Simulation summary

Formula & Case & Theory & Remark & Result \\
\hline
reaction Ni(iPr-dad)* → Ni(CH3CH(CH3)NCHCHNC(CH3)CH3)* + H* on Ni(111) & iPr-dad: 1,4-diisopropyl-1,4-diazabutadiene & r2SCAN+rVV10//rev-vdW-DF2 & this method puts whole depositions too far uphill & reaction energy relative to isolated adsorbed species, without coadsorbate interactions -0.18 eV \\
bare TiN(100) slab & reaction Mo(cht)(CO)3 → C10H7MoO3* + H* (by C-H scission, with the H going to the surface's N; Mo(cht)(CO)3 = tricarbonyl(cycloheptatriene)molybdenum), 1.16 nm² surface unit cell & r2SCAN+rVV10 & not checked against measurements & reaction energy to the adsorbed products relative to the separated reactants (annealed surface) -0.84 eV \\
reaction AlCpCl* → AlCl* + (Cp)* on Al/Sc-terminated Al3Sc(111) & - & RPBE//rev-vdW-DF2 & this method puts whole depositions too far uphill & reaction energy relative to isolated adsorbed species, without coadsorbate interactions -0.68 eV \\
surface reaction C2H5_ads → C2H4_ads + H_ads on CoSi2(110), Co/Si termination & - & optB88-vdW//rev-vdW-DF2 & not checked against measurements & reaction energy relative to isolated adsorbed species, without coadsorbate interactions -0.09 eV \\
glassy SiO_x at x = 1.75 (Si40O70 structural model) & reaction Si-Si + HF → Si-F + H-Si of one molecule with one Si-Si bond, one typical bond, r = 2.32 Å, attacked Si with CN_O = 3 and CN_Si = 1, leaving Si with CN_O = 3 and CN_Si = 1, leaving-atom angles to the bond 104°/114°/115° & rev-vdW-DF2 on r2SCAN+rVV10 geometries & the same calculation in r2SCAN+rVV10 missed its lab check on reaction energies; the glass is a bond-switching model & reaction energy relative to the gas-phase molecule and the pristine glass (negative = exothermic) -0.67 eV \\
CH3C(CH)O* → CH3CO* + CH* on W(110) & - & r2SCAN+rVV10//rev-vdW-DF2 & not checked against measurements & reaction energy relative to isolated adsorbed species, without coadsorbate interactions -0.96 eV \\
RhCl(CO)2 + B → Rh(CO)2 + BCl reaction with all species adsorbed on Rh(111) & - & optB88-vdW//rev-vdW-DF2 & this method puts whole depositions too far uphill & reaction energy relative to isolated adsorbed species, without coadsorbate interactions -0.46 eV \\
surface reaction PH3_ads → PH2_ads + H_ads on NiAl(110), Al/Ni termination & - & optB88-vdW//rev-vdW-DF2 & not checked against measurements & reaction energy relative to isolated adsorbed species, without coadsorbate interactions -0.21 eV \\